First-principles data

According to DFT-LDA, polar orthorhombic (Pca21) ZrO2 with Sm on 6.25% of the cation sites and compensating vacancies on 1.56% of the O sites (stress-free, one quasi-random Zr30Sm2O63 cell) has an average low-frequency dielectric constant at constant strain of 25.3, an ε_a at fixed strain (static, long axis) of 21.3, a constant-strain static dielectric constant, b-axis component of 26.7 and a static dielectric constant along the polar c axis at fixed strain of 28.0.